| formula | system | functional | remark | binding energy of the Ni 2p3/2 photoemission line (zero at the Fermi level, calibrated using one measured line) [eV] |
|---|---|---|---|---|
| clean NiSi(010) surface (indexed in Pnma with b as the shortest axis) | surface Ni atom (bonded to 4 Si, and to O of the adsorbate; 0.1 Å above the adsorbate-free surface's top heavy atom) beside intact adsorbed Si(OEt)4, surface coverage 0.44 nm⁻² | RPBE ΔSCF on r2SCAN+rVV10 geometries | its lab check passed, but had no case like this; the thin slab distorts; the surface is metastable, as it has a lower form; its calibration, in a metal, may not carry over | 852.84 |